Calculated properties

HISS predicts that the (010) surface of Ba2CN2I2 (space group C2/m) (4.7 Å film) has an IP of 6.3 eV.
PBEsol+D3(BJ) gives the (010) face of In3Al2P3Sb2 (space group Cm, #8) (6.3 Å thick film) an IP of 5.1 eV.
hybrid DFT (HSE06) predicts that the (010) surface of In2HfSiO7 (space group Cm) (4.4 Å film) has an IP of 7.2 eV.
hybrid DFT (HSE06) predicts that the (100) surface of K3F2Br (space group Immm) (10.7 Å film) has an IP of 5.6 eV.
hybrid DFT (HSE06) predicts that a 2D sheet of Sr2CaI6 has an IP of 7.6 eV.
HSE06+D3(BJ) gives a 2D sheet of Pt3TiTeSe7 (space group Cm, #8) (2 ML) (remark: doubtful) an IP of 5.8 eV.
hybrid DFT (HSE06) gives the (100) surface of Mg3ZnO4 (space group P4/nmm) (6.0 Å film) an IP of 5.5 eV.
HISS predicts that a 2D sheet of Sc2Se3 has an IP of 7.4 eV.
DFT (r2SCAN) predicts that the (11-20) face of FrScSe2 (space group P63/mmc, #194) (4.0 Å thick film) has an IP of 4.9 eV.
vdW-DF predicts that a 2D sheet of Pd3V2S8 (space group P-3m1, #164) (2 ML) has an IP of 6.8 eV.
HSEsol predicts that the (100) surface of CsAuClF2 (space group C2/m) (9.4 Å film) has an IP of 6.8 eV.
DFT (r2SCAN) gives the (010) face of GeSiN2O (space group Cc, #9) (8.5 Å thick film) an IP of 6.8 eV.
hybrid DFT (HSE06) predicts that the (001) face of MnSe2O5 (space group C2/c, #15) (12.7 Å thick film) has an IP of 6.4 eV.
r2SCAN+D3(BJ) predicts that a 2D sheet of AlAsSiS (space group P3m1, #156) (3 ML) (remark: doubtful) has an IP of 6.0 eV.
N12-SX gives the (100) face of CdO (space group I4/mcm, #140) (7.6 Å thick film) an IP of 5.4 eV.
DFT (r2SCAN) predicts that the (110) surface of Ni2P2O7 (space group C2/m) (5.0 Å film) (remark: not the ground state) has an IP of 7.1 eV.